triclinic B2EuO6Si (P1) by DFT-r2SCAN -> cell volume per atom 10.3 Å³/atom